Calculated properties

Task: estimate the transition-state theory on PBEsol with r2SCAN+rVV10's prefactor result for a single Ru adatom on Mo(110) with Ge in a quarter of its top layer (remark: not checked against measurements; the added element's arrangement is assumed).
Answer: rate per path of hopping in the easiest direction (25 °C) 0.40 s⁻¹, rate per path of hopping in the easiest direction (100 °C) 140 s⁻¹, rate per path of hopping in the easiest direction (250 °C) 110000 s⁻¹ and rate per path of hopping in the easiest direction (400 °C) 4.2e+06 s⁻¹

Task: estimate the transition-state theory on PBEsol result for a single Co adatom on two layers of pseudomorphic Co on Cu(111) (remark: not checked against measurements; the added element's arrangement is assumed).
Answer: rate per path of hopping in the easiest direction (25 °C) 5.2e+09 s⁻¹, rate per path of hopping in the easiest direction (100 °C) 1.9e+10 s⁻¹ and rate per path of hopping in the easiest direction (250 °C) 8e+10 s⁻¹

Q: What does transition-state theory on PBEsol with r2SCAN+rVV10's prefactor give for an isolated Mo adatom on Ru(0001) under 3% biaxial compressive strain (remark: not checked against measurements)?
A: The rate per path of hopping in the easiest direction (25 °C) is 1200 s⁻¹, the rate per path of hopping in the easiest direction (100 °C) is 93000 s⁻¹, the rate per path of hopping in the easiest direction (250 °C) is 1.3e+07 s⁻¹ and the rate per path of hopping in the easiest direction (400 °C) is 2.1e+08 s⁻¹.

Task: estimate the transition-state theory on RPBE with r2SCAN+rVV10's prefactor result for a single Ir adatom on W(110) (remark: the same calculation in r2SCAN+rVV10 missed its lab check on barriers).
Answer: rate per path of hopping in the easiest direction (25 °C) 0.0099 s⁻¹, rate per path of hopping in the easiest direction (100 °C) 6.5 s⁻¹, rate per path of hopping in the easiest direction (250 °C) 10000 s⁻¹ and rate per path of hopping in the easiest direction (400 °C) 630000 s⁻¹